Calculated properties

We ran WC on Mn₂Pd₃ (I4/mmm) (up-up-down spin configuration) and found that its calculated band gap is 0.00 eV.

We ran r2SCAN on rock-salt CdTe (-0.75% (111) biaxial strain) and found that its calculated band gap is 0.00 eV. In experiments on unstrained CdTe (sphalerite, F-43m), the band gap is 1.5 eV (at Γ).

When Pt2PdMn3 (P3m1) is calculated with WC (remark: not the ground state), the calculated band gap is 0.00 eV.

We ran mBJ on Ga₂Al₄P₃As₃ (Pm) (-1% (001) biaxial strain) and found that its calculated band gap is 1.93 eV.

When MgMnF₆ (Fm3̄m) (magnetic configuration: parallel) is calculated with HSE06, the calculated band gap is 4.84 eV.

When Po₂As₂Se (R3̄m) is calculated with r2SCAN+D3(BJ) (remark: doubtful: the gap is so narrow that the bands may be crossed or inverted), the calculated band gap is 0.13 eV.

When La4CuO7 (C2/m) (-1.6% uniaxial strain along [100]) is calculated with r2SCAN, the calculated band gap is 0.00 eV.

We ran HSE06 on HfAl₂F₈ (C2/m) and found that its calculated band gap is 3.96 eV.

When BiTiO₃ (P6₃/mmc) (with the lattice vectors of GdTiO₃) is calculated with HSE06, the calculated band gap is 0.00 eV.

We ran optB86b-vdW on CrIr₂Sn (Fm3̄m) and found that its calculated band gap is 0.00 eV.

We ran DD-PBE0 on BaLuTe₂Br (P4/mmm) and found that its calculated band gap is 1.44 eV.

We ran HSE06 on NiO (Fm3̄m) (remark: doubtful) and found that its calculated band gap is 2.98 eV. As measured, it has a band gap of 3.6 eV (direct).